Calculated properties

In6AlAs2Sb5 (Cm) / LDA (remark: doubtful: it includes the strain energy of another functional's geometry) / energy of formation: -0.14 eV per atom
HfTiVN4 (Cmc21) / r²SCAN+SOC / energy of formation: -1.53 eV per atom
RuIrCo4 (C2/m) / HSE06 (remark: doubtful: it includes the strain energy of another functional's geometry) / energy of formation: 0.24 eV per atom
B6As5Sb (Pm) / PET-OMat-S (machine-learned potential) / energy of formation: 0.09 eV per atom
CoAg (P21/m) / MACE-MPA-0 (machine-learned potential) (remark: doubtful) / energy of formation: 0.37 eV per atom
Pb2HfO4 (I4/mmm) / BLYP / energy of formation: -2.22 eV per atom
RbAuC2 (P42/mmc) / HSE06 / energy of formation: 0.17 eV per atom
Ba2PdTe (R-3m) / r²SCAN / energy of formation: -1.24 eV per atom
V2Ni5Pd5 (Pmmm) / r²SCAN / energy of formation: -0.12 eV per atom
ordered Ga0.5Al0.5N (P63mc) / LDA (remark: doubtful: it includes the strain energy of another functional's geometry) / energy of formation: -1.18 eV per atom
Mn5CoSi6 (Immm) / HSE06 (remark: not the ground state; doubtful) / energy of formation: 0.11 eV per atom
ordered Ge0.6Sn0.4Se0.4Te0.6 (C2/m) / PET-OMat-S (machine-learned potential) / energy of formation: -0.19 eV per atom